Crystal & Method & Result \\
\hline
Se impurity occupying Si site 12 in the amorphous Ti$_{0.50}$Si$_{0.50}$ contact film on Si (sample 24, neighbouring atoms: 5 Ti and 3 Si) & HSE06 + spin-orbit coupling & ΔE$_{seg}$ (bulk reference) -1.33 eV; change in electron Schottky barrier height 0.0182 eV \\
Cu Σ5(310) GB with interstitial C (site 1) and substitutional S (large-volume site) & r2SCAN (our DFT code, relaxing) & segregation energy per point defect -0.612 eV; E$_{GB}$ -0.00917 J/m2; excess volume ΔV/A 1.48 Å; specific GB resistivity γ 1.239 fΩ m² \\
B for Ge in plane 1 (site 3, with 1 Ti, 2 Ge and 1 Si as neighbours) at a contact of amorphous Ti0.33(Si,Ge)0.67 on Si0.5Ge0.5, sample 2 & DFT-r2SCAN & volume change on adding the dopant -2.26 Å^3; residual energy after dopant removal -0.00059 eV; magnitude of the residual volume change ΔV$_{res}$ after dopant removal 0.096 Å^3 \\
coincidence site lattice grain boundary in molybdenum (Σ = 17, (410) boundary plane) & LDA (Quantum ESPRESSO, on a learned potential's structure) & E$_{GB}$ 2.09 J/m2 \\
antimony dopant replacing silicon at site 6 of atomic plane 4 (coordinated by 4 Si) at the interface between silicon and amorphous Ti$_{0.50}$Si$_{0.50}$, wide sample 6 & a tunnelling model on HSE06 + spin-orbit coupling & log10 of the specific contact resistivity in Ω·cm² -9.34 \\
indium impurity occupying silicon site 2 in plane 3, surrounded by 4 Si, at an amorphous Ti$_{0.50}$Si$_{0.50}$ contact on silicon (sample 17) & r2SCAN (VASP, relaxed, spin orbit: False) & ΔE$_{seg}$ (bulk reference) -1.51 eV; change in electron Schottky barrier height 0.216 eV; volume change on adding the dopant 0.708 Å^3 \\
O/Ir(111) at +3.5% strain & HSE06 (VASP) & adsorption energy E$_{ads}$ of O at 1/4 monolayer -1.60 eV; differential O chemisorption energy (1/4 → 1/2 ML) -1.09 eV; differential O chemisorption energy (1/2 → 1 ML) -0.852 eV; work function change at 1/4 ML 0.10 eV \\
Σ13(134) CSL boundary in Cu with solute O placed interstitially at site no. 1 & LDA (SIESTA, on a learned potential's structure, single-ζ) & specific GB resistivity γ 0.5603 fΩ m² \\
H$_{3}$Si–PH$_{2}$ bond insertion by GeHF & ωB97M-V (PySCF) & well depth of the reactant complex 54.64 kJ mol⁻¹; barrier to insertion 77.81 kJ mol⁻¹; ΔE$_{rxn}$ -102.39 kJ mol⁻¹ \\
B hopping along Ge(for Si²⁺)-O-C(for Si³⁺) at a Si(001)/SiO2 interface, model B (across 19: Si-O-Si 148°) at +5.0% strain & PET-MAD (a learned potential) & formation energy (reference: atom in c-Si) 1.19 eV; hop reaction energy (E$_{FS}$ − E$_{IS}$) -0.570 eV \\
As jump between two O neighbors of Si⁴⁺ at a thick, +4.0%-strained (001) Si/SiO$_{2}$ interface (structure F, around site 25, Si-O-Si = 159° and 122°) & PET-MAD (a learned potential) & formation energy (reference: atom in c-Si) 3.63 eV; hop reaction energy (E$_{FS}$ − E$_{IS}$) 0.278 eV \\
a Σ5(310) grain boundary in Mo with S in hole 1 and S for its roomy atom & PET-MAD (a learned potential) & segregation energy per point defect -1.94 eV; excess volume ΔV/A 1.83 Å \\
O$_{2}$ on monolayer zinc supported on rhenium (0001) at a strain of -2.5% and an oxygen coverage of 1/4 monolayer & PET-MAD (a learned potential) & dissociation barrier of O$_{2}$ 0.00 eV; E$_{ads}$(O$_{2}$, dissociative) -5.61 eV \\
a Σ5(310) grain boundary in Cu, second form & PET-MAD (a learned potential) & E$_{GB}$ 1.28 J/m2; excess volume ΔV/A 0.269 Å \\
a Σ11(113) grain boundary in Cu with Si for its roomy atom and its tight atom taken out, in a 2-fold cell & PET-MAD (a learned potential) & segregation energy per point defect -0.21 eV; E$_{GB}$ 0.927 J/m2; excess volume ΔV/A 1.01 Å \\
P for Si in plane 3 (site 1, with 3 Ge and 1 Si as neighbours) at a contact of amorphous Ti0.50(Si,Ge)0.50 on Si0.5Ge0.5, sample 7 & r2SCAN (VASP, relaxed) & ΔE$_{seg}$ (bulk reference) -0.551 eV; change in electron Schottky barrier height -0.866 eV; volume change on adding the dopant -0.101 Å^3 \\